## MgZnAsF in #156, at 6 GPa
DFT-PBEsol results
average volume per atom: 18.3 A^3/atom

## ErSmMn12As7 in #174
DFT-PBE results
lattice parameter a: 9.891 angstrom
c lattice constant: 3.654 angstrom

## ReFe2Si in #225
WC results
total magnetic moment per atom: 0.65 Bohr magnetons per atom

## Li2W2O7 in P-1, +2% biaxial strain in the (001) plane, other dimensions held
optB88-vdW results
remark: doubtful
average electron effective mass: 3.96 m_0

## GeSi3 in R3m, +2% biaxial strain in the (0001) plane
DFT-PBEsol results
remark: doubtful
energy relative to the unstrained structure: 10.19 meV per atom

## Co3Ni3PdZn in P4mm, -1.5% biaxial strain in the (110) plane, other dimensions held
DFT-PBEsol results
DOS within ~0.2 eV of E_F: 1.172 states/eV per atom
near-E_F spin polarization: -72.29 %
maximum spin magnetic moment on a single atom: 1.700 Bohr magnetons
energy relative to the unstrained structure: 7.819 meV per atom
direction-averaged in-plane stress σ_ip (positive for tension): -7.375 GPa

## RbAu3O2 in #164
GW (G0W0@PBE) results
computed minimum direct band gap: 2.965 eV

## La2YAlO6 in #156
DFT-PBE results
remark: without LO-TO splitting
highest Γ-point phonon frequency: 714 cm^-1

## Ge3Si in #187, +2% uniaxial strain along [0001], other dimensions held
Tersoff (force field) results
energy relative to the unstrained structure: 4.545 meV per atom
uniaxial stress (+ tensile, − compressive): 3.268 GPa

## TaWSe2Te2 in #156, +0.75% biaxial strain in the (0001) plane
PBE+D3(BJ) results
remark: doubtful
DOS within ~0.4 eV of E_F: 0.453 states/eV per atom

## Zr3Ag in #221, -1% biaxial strain in the (001) plane
DFT-PBE results
DOS within ~0.2 eV of E_F: 1.291 states/eV per atom
average Fermi velocity: 2.888 10⁵ m/s

## InGa2NAs2 in #156
DFT-PBE results
remark: doubtful: it includes the strain energy of another functional's geometry
ΔE_f: 0.04 eV/atom